First-principles data

With HSE06, we obtain for Li4RaN2 (I41/amd) a calculated E_g (direct) of 1.44 eV, a calculated energy gap including spin-orbit interaction of 1.01 eV and a calculated minimum direct band gap with spin-orbit coupling of 1.39 eV. Calculations on Rb3LiCo2Br8 (P-3m1) with HSE06 yield a calculated E_g (direct) of 4.09 eV.